Simulation summary

Calculations on the lutetium indium selenide LuInSe$_2$ (space group R$\bar{3}$m) with r²SCAN yield a lowest zone-centre optic mode frequency (negative when imaginary) of 32.19 cm-1. Calculations on the Ba-Au compound BaAu$_5$ (space group P6/mmm) with MACE-MPA-0 (machine-learned potential) yield a lowest zone-centre optic mode frequency (negative when imaginary) of 21.62 cm-1. With PET-OMat-S (machine-learned potential), we obtain for the chromium tungsten boride CrWB$_4$ (space group P6/mmm) a lowest zone-centre optic mode frequency (negative when imaginary) of -33.21 cm-1. Calculations on Sr3Hg2P4 (space group C2/m) with LDA yield a lowest zone-centre optic mode frequency (negative when imaginary) of 59.33 cm-1. With PET-OMat-S (machine-learned potential), we obtain for the Ba-Co-Au compound Ba$_2$CoAu (space group R3m) a lowest zone-centre optic mode frequency (negative when imaginary) of 49.29 cm-1. Calculations on the Co-Pt compound Co$_5$Pt$_4$ (space group I4/mmm) with PET-OMat-S (machine-learned potential) yield a lowest zone-centre optic mode frequency (negative when imaginary) of 82.59 cm-1. Calculations on SrGaSiH (space group P3m1) (-1.2% biaxial strain in the (10-10) plane) with PET-MAD-S 1.6+D3(BJ) (machine-learned potential) yield a lowest zone-centre optic mode frequency (negative when imaginary) of 135.4 cm-1. Calculations on GaBN$_2$ (space group R3m) with GGA-PBEsol yield a lowest zone-centre optic mode frequency (negative when imaginary) of 260.2 cm-1. Calculations on C6F8O4 (space group P-1) (at 4.5 GPa) with r2SCAN+D3(BJ) yield a lowest zone-centre optic mode frequency (negative when imaginary) of 78.01 cm-1. Calculations on the thallium lithium manganese hydride Tl$_2$LiMnH$_6$ (space group P$\bar{3}$m1) with GGA-PBEsol yield a lowest zone-centre optic mode frequency (negative when imaginary) of -62.71 cm-1. Calculations on the lanthanum lutetium aluminum oxide LaLuAl$_2$O$_6$ (space group R32) with SevenNet-l3i5 (machine-learned potential) yield a lowest zone-centre optic mode frequency (negative when imaginary) of -120.9 cm-1. With PET-OMat-S (machine-learned potential), we obtain for IrPd2 (space group Pnma) a lowest zone-centre optic mode frequency (negative when imaginary) of 66.40 cm-1.